Within LDA, tetragonal Cs2SiClBr5 in I4mm is found to have a calculated direct band gap of 1.444 eV.

Within rVV10, tetragonal NaH2N in P-421m ((001)-plane biaxial strain: -1%) is found to have a calculated direct band gap of 2.372 eV.